formula & symmetry & method & electric field gradient V$_{zz}$ at Ca [×10²¹ V/m²] & Ca quadrupolar asymmetry parameter η$_Q$ & magnitude of the Ca quadrupole coupling constant [MHz] & maximum calcium nuclear quadrupole resonance (NQR) frequency [MHz] \\
\hline
monoclinic C$_5$H$_4$CaN$_2$O$_5$ & P2$_1$/c & r2SCAN+rVV10 & -3.13 & 0.50 & 3.09 & 0.644 \\